Compound  Case  Functional  Result
two-atom system of uncharged Ne and Mn in free space  lowest electronic state found, positive if the Mn end is positive  scalar-relativistic r2SCAN  dipole moment at R = 1.5 Å -3.13 D; dipole moment at R = 1.6 Å -2.86 D; dipole moment at R = 1.8 Å -2.42 D; dipole moment at R = 2 Å -2.03 D; dipole moment at R = 2.2 Å -1.66 D; dipole moment at R = 2.4 Å -1.32 D
gaseous HfCl3(O2CH)  -  PBE0-D3(BJ)  total dipole moment 3.10 D; highest occupied molecular orbital (HOMO) energy -9.24 eV; theoretical HOMO-LUMO energy gap 6.98 eV; zero-point vibrational energy (ZPVE) 72.0 kJ/mol; S⦵(298 K) 421 J/(mol K); strongest infrared absorption peak, harmonic wavenumber 1605 1/cm
gaseous In(NMe2)3  name: tris(dimethylamido)indium  ωB97M-V without VV10//ωB97X-D3(BJ)  permanent electric dipole moment 0.33 D
gaseous AlMe2(StBu)  name: (tert-butanethiolato)dimethylaluminium  ωB97M-V without VV10//ωB97X-D3(BJ)  permanent electric dipole moment 1.67 D
two-atom system of uncharged Mn and Ir in free space  lowest electronic state found, positive if the Ir end is positive  scalar-relativistic r2SCAN  dipole moment at R = 1.3 Å -0.01 D; dipole moment at R = 1.4 Å -0.04 D; dipole moment at R = 1.5 Å -0.15 D; dipole moment at R = 1.6 Å -0.49 D; dipole moment at R = 1.8 Å -1.65 D; dipole moment at R = 2 Å -1.97 D
gaseous [Sr(NEt2)2]2  -  PBE0-D3(BJ)  total dipole moment 8.76 D; highest occupied molecular orbital (HOMO) energy -3.97 eV; theoretical HOMO-LUMO energy gap 2.79 eV; zero-point vibrational energy (ZPVE) 1439.6 kJ/mol; S⦵(298 K) 849 J/(mol K); strongest infrared absorption peak, harmonic wavenumber 2847 1/cm
gaseous RhBr(CO)  name: bromo(carbonyl)rhodium  ωB97M-V without VV10//ωB97X-D3(BJ)  permanent electric dipole moment 4.32 D
gaseous AlBr3(py)  name: tribromo(pyridine)aluminium  ωB97M-V without VV10//ωB97X-D3(BJ)  permanent electric dipole moment 8.91 D